An In atom (bonded to 5 O at 2.12 to 2.18 Å) in a-InGaZnO (In:Ga:Zn = 3:1:2) (defect-free, quenched sample 7) was studied in HSE06 on r2SCAN geometries (remark: such values missed their lab check, which had only other elements; a learned potential made the glass), where its ¹¹⁵In C_Q equals 181 MHz.
C2H6 adsorbed on fluorinated β-Ga2O3(010) with 2.9 terminal and 8.7 bridging F per nm² (coverage 0.73 per nm², intact) was studied in rev-vdW-DF2//r2SCAN+rVV10 (remark: not checked against measurements; the surface is metastable, as it has a lower form), where its energy of adsorption, negative when adsorption is favorable equals -0.31 eV.
HfCl4 adsorbed on a full inhibitor layer of ethanol (bound by EtOH → C2H5O* + ½ H2; 6.7 per nm²), less one molecule per cell, on bare W(110) surface (1.48 nm² cell, gas at 10 Pa) was studied in transition-state theory on optB88-vdW//r2SCAN+rVV10 (remark: not checked against measurements; it binds more strongly between the inhibitors; rates may be too high at low temperature; the reference layer relaxed to a lower form; with estimated vibrations), where its log10(θ) at adsorption-desorption equilibrium for the intact molecule, 250 °C, reactions ignored equals -8.6.
germanium (space group Fd-3m) with a substitutional gallium concentration of 1.4×10²¹ atoms/cm³ (3.12 at.%) (periodic array of neutral dopants, at the undoped r2SCAN lattice, no spin-orbit coupling, conduction band edge taken at L) was studied in r2SCAN meta-GGA (remark: not checked against measurements), where its rigid-band Fermi energy measured downward from the valence band edge of the dopant-free host at matched hole density equals 0.495 eV and its D(EF) for rigid bands of the pure host at matched hole density equals 4.8e+21 per eV per cm³.
Within HSE06 hybrid DFT, the V-on-W substitutional defect in freestanding 1L-WSe2 (2H, biaxial strain ε = +4%) is found to have an upper limit of the stable charge-state range of 0.00 e and a smallest stable q (signed) of -1 e.
Within r2SCAN meta-GGA, hafnium-site aluminum (Al_Hf) in monoclinic hafnium oxide (#14) (net spin 1 μB at charge 0 and 0 μB at charge -1) (remark: the same atoms are lower as another defect; the host also self-traps holes; such energies were too low in their lab check) is found to have a vertical excitation energy from the VBM to the defect level, initial charge state 0 of 1.16 eV.
the gas-phase dissociative ionization e⁻ + SiPhF3 → SiPhF2⁺ + F + 2 e⁻ was studied in ωB97M-V//ωB97X-D3(BJ) (remark: not checked against measurements), where its Eth (thermochemical, 0 K) equals 13.99 eV.
substitutional Ge at the Zr site 4.3 Å below the Si-terminated ZrSi2(021) surface (axes c < a < b) was studied in r2SCAN+rVV10 on rescaled rev-vdW-DF2 geometries (remark: the same calculation in rev-vdW-DF2 missed its lab check on pure metals), where its substitution energy of Ge for Zr relative to bulk Ge and bulk Zr equals 5.16 eV.
the reaction cyclo[CCCHCHCHCH]* → CHCHCHCCCH* on Si-terminated hexagonal MoSi2(10-11) was studied in harmonic transition-state theory on RPBE//rev-vdW-DF2, where its log10 of the forward rate constant in s⁻¹ at 200 °C equals -4.9, its log10 of the forward rate constant in s⁻¹ at 300 °C equals -1.8, its log10 of the forward rate constant in s⁻¹ at 400 °C equals 0.3 and its log₁₀ of the backward rate constant kb (s⁻¹) at 300 °C equals 4.2.
the reaction Al(C2H5)3I* + TiI3* → Al(C2H5)2I* + Ti(C2H5)I3* on the Al-terminated Al3Ti(110) surface was studied in r2SCAN+rVV10//rev-vdW-DF2 (remark: this method puts whole depositions too far uphill; may include the slab's own magnetism), where its energy of reaction with all species adsorbed separately equals -0.39 eV.
Within rev-vdW-DF2//r2SCAN+rVV10, the reaction MoCl5 → MoCl4* + Cl* at a full inhibitor layer of acetylacetone (enol) (bound by Hacac → C5H7O2* + ½ H2; 2.4 per nm²) on bare Pt(111) surface (1.67 nm² cell) (remark: not checked against measurements; a higher saddle may lie on the way; a surface atom is drawn up, over an unknown barrier; an unconfirmed saddle; the inhibitors move aside, over an unknown barrier) is found to have a transition-state energy relative to the separated reactants of 1.33 eV, an Ea from the adsorbed state of 2.00 eV and a transition-state destabilization by the inhibitor (positive if raised), inhibited minus uninhibited surface at their respective best sites of 3.68 eV.
H2* → 2 H* on C-precovered Mo(321) (7.2 C/nm²) (1.11 nm² cell) was studied in r2SCAN+rVV10//rev-vdW-DF2 (remark: the same calculation in rev-vdW-DF2 missed its lab check on clean surfaces' barriers; the surface itself rearranges; the clean surface's value is doubtful), where its change in transition-state energy from the clean surface, with both energies relative to the gas equals 0.01 eV.
An ordered monolayer of the sulfonic acid C18H38O3S (R-SO3H → RSO3* + ½ H2, R = octadecyl) on bare Co(0001) (3.81 molecules per nm², 1 per cell) was studied in BEEF-vdW on rev-vdW-DF2 geometries (remark: this kind of calculation missed its lab check; such changes were mostly too negative), where its change in work function after coating (Δφ) equals -0.35 eV.
Within DFT (PBEsol), the band of the Si-H stretch of SiH bonded to Cl and two O (one mode per cell) at the reacting site after the step O-SiHCl2* + H2O → O-SiHCl(OH)* + HCl (earlier: SiHCl3 binds at O-H and loses Cl as HCl) on a-SiO2 terminated by OH at an areal density of 4.1 nm⁻² (1.5 nm² cell) (remark: not checked against measurements; one small patch, and a learned potential made the glass; the product may have lower forms) is found to have an infrared band strength per cell for out-of-plane polarisation of 31 km/mol.
Within a collision-limit estimate on CCSD(T)//PBE0-D3(BJ), the gas-phase reaction Te(nPr)2 → Te(nPr) + nPr (remark: not checked against measurements) is found to have an upper limit of log10 k∞ (k∞ in s⁻¹) at 200 °C of -4.2, an upper limit of log10 k∞ (k∞ in s⁻¹) at 300 °C of 0.1 and an upper limit of log10 k∞ (k∞ in s⁻¹) at 400 °C of 3.1.
An iron interstitial defect (Fe_i) in β-silicon nitride (#176) (charge -2, spin 1, about Cs symmetry, nucleus: N with 3 Si at 1.70 to 1.89 Å and 1 Fe at 2.37 Å, 2.37 Å from the atom with the most spin, mean of 2 alike) was studied in r2SCAN on HSE06 geometries, where its ¹⁴N NQCC equals -1.66 MHz and its spin-up minus spin-down electron count in the atom's Voronoi cell equals 0.019 electrons.
Within r2SCAN meta-GGA, silicon-site lithium (Li_Si) in β-silicon carbide (neutral, 3 unpaired electrons) is found to have an on-site force constant of Li along the softest direction of 5.0 eV/Å², an on-site force constant of Li along the intermediate principal axis of 5.2 eV/Å² and an on-site force constant of Li along the stiffest direction of 5.2 eV/Å².
an unsaturated bond on a Ge atom bonded to three other Ge atoms, close to the interface of GeO2 on Ge(001) (1.5 Å into the Ge from interface 2, total charge +1, reaction: Ge-H + H on an anion → bare Ge + H2) was studied in HISS (remark: one path at one site in one model; not checked against measurements), where its energy of the transition state with respect to a lone neutral dangling bond, a free H2 molecule and a hole at the Ge VBM equals 0.68 eV.
Within DD-RSH-CAM, hafnium-site germanium (Ge_Hf) in ordered Hf0.5Zr0.5O2 (#4) (an ordered alloy) (remark: the carriers may be the host's own; a charge may not be stable) is found to have a transition level (+2/0) above Ev of 1.64 eV and a transition level (+2/0) below Ec of 5.10 eV.
Within PBEsol on rescaled r2SCAN geometries, a freestanding (100) thin film (t = 2.31 nm) of iridium (Ir) (#225) (12 atomic layers, 300 K, current along [001]) (remark: not checked against measurements) is found to have a conductance per unit width in the ballistic limit of 50.6 G₀/nm, a specific ballistic conductance Gb/A of 1.70 ×10¹⁵ S/m², a bulk-normalized ballistic conductance per area of 0.828 and a bulk-normalized conductivity (CRTA, same τ as bulk) of 0.666.
single Sn atom on suspended single-layer 1T-HfSe2 with one V_Se in the top face (where it lands from below) was studied in r2SCAN+rVV10 (remark: the spin state depends on the k-mesh), where its atomic moment of tin by Hirshfeld analysis equals 0.00 μB and its net magnetic moment (spin) equals 2 μB.
B on Mg's site next to interstitial H in MgO (Fm-3m) (charge +2, atom: Mg with 6 O at 1.99 to 2.18 Å and 1 B at 2.42 Å, 2.4 Å from the defect) was studied in r2SCAN ΔSCF (remark: such values missed their lab check, which had only other elements; the frozen core may make Mg's shifts 10 to 20% too large), where its Mg 2p core-level shift relative to the perfect crystal equals 1.07 eV, its initial-state Mg 2p binding-energy shift with respect to the pristine crystal equals 1.08 eV and its screening contribution to the Mg 2p binding-energy shift with respect to the pristine crystal equals -0.01 eV.
The reaction Si-O + NH3 → Si-NH2 + H-O of one molecule with one Si-O bond in a-MgSiO3 (at one 1.63 Å bond picked as typical, with the attacked Si bonded to 4 O, and the leaving O to 2 Si at an angle of 125° to the bond) was studied in PBE0-D3(BJ) on r2SCAN+rVV10 geometries (remark: barely checked against measurements; a learned potential made the glass; other bonds change too; probably about 0.2 eV too low, to judge by coupled cluster on molecules; the search is unsure in glasses with a metal), where its ETS (vs. free gas + empty glass) equals 2.64 eV.
Within PBE0-D3(BJ)//ωB97X-D3(BJ), the gas-phase dissociative ionization e⁻ + Ge(NHMe)4 → Ge(NHMe)3⁺ + NHMe + 2 e⁻ (remark: not checked against measurements) is found to have an Eth (thermochemical, 0 K) of 8.94 eV.
Within transition-state theory with Eckart tunneling on ωB97M-V//ωB97X-D3(BJ), the oxo-transfer reaction MoCl4 + N2O → MoOCl4 + N2 in the gas phase (remark: this method missed its lab check on rates; spin-contaminated; needs a change of spin, so may be far slower) is found to have a singlet-channel log₁₀[k∞(100 °C)/(cm³ molecule⁻¹ s⁻¹)] of -33.2, a singlet-channel log₁₀[k∞(200 °C)/(cm³ molecule⁻¹ s⁻¹)] of -29.1, a singlet-channel log₁₀[k∞(300 °C)/(cm³ molecule⁻¹ s⁻¹)] of -26.4 and a singlet-channel log₁₀[k∞(400 °C)/(cm³ molecule⁻¹ s⁻¹)] of -24.3.
the gas-phase dissociation GaCl(NMe3)⁻ → GaCl⁻ + NMe3 was studied in ωB97M-V//ωB97X-D3(BJ) (remark: not checked against measurements; more diffuse functions might bind the anion more; the ion is at best metastable; a dipole-bound anion wouldn't show in this basis), where its D(0 K) equals 0.27 eV.
The hydrogen–hydrogen complex (H_i–H_i) in rutile (titanium dioxide) (charge 0, spin 1, about C1 symmetry, nucleus: Ti with 6 O at 1.99 to 2.04 Å, 5.46 Å from the atom with the most spin) was studied in PBEsol on HSE06 geometries (remark: not checked against measurements), where its nuclear quadrupole coupling constant CQ of ⁴⁷Ti equals 6.47 MHz.
the reaction CH2CHCCH* → CHCHCCH* + H* on Co/Si-terminated CoSi2(110) was studied in RPBE//rev-vdW-DF2 (remark: not checked against measurements), where its energy of reaction with all species adsorbed separately equals 0.02 eV.
Within harmonic transition-state theory on rev-vdW-DF2, dissociation of adsorbed cyclo[C(C(CH2)2)CH(O)CHC(CH)CHCH] into cyclo[C(C(CH2)2)CH(O)CHC(C)CHCH]* and H* on Ru(0001) (remark: this method missed its lab check on barriers) is found to have a log10 of the forward rate constant in s⁻¹ at 200 °C of 10.6, a log10 of the forward rate constant in s⁻¹ at 300 °C of 11.0, a log10 of the forward rate constant in s⁻¹ at 400 °C of 11.4 and a log10 of the reverse reaction rate per site in s⁻¹ at unit coverages and 300 °C of 8.0.
acetic acid adsorbed on bare monoclinic ZrO2(-111) (coverage 0.75 per nm², intact) was studied in r2SCAN+rVV10 (remark: at best metastable, as a reacted form is lower in r2SCAN+rVV10), where its energy of adsorption, negative when adsorption is favorable equals -1.61 eV.
the initial complex of SnCl4 with Al(C2H5)3 on the gas-phase ligand-exchange pathway to Sn(C2H5)Cl3 + Al(C2H5)2Cl (singlet) was studied in PBE0-D3(BJ)//ωB97X-D3(BJ) (remark: not checked against measurements), where its relative enthalpy at 298 K (vs. separated reactants) equals -26.1 kJ/mol.
Within r2SCAN+rVV10, Zn-Si co-doped wurtzite AlN with 16.7% Zn and 16.7% Si on the cation sites ((0001) film at -1% biaxial strain, one quasi-random Al32Zn8Si8N48 cell) (remark: this method missed its lab check) is found to have an ε∞,⊥ of 4.44 and an out-of-plane optical dielectric constant (parallel to c) of 4.66.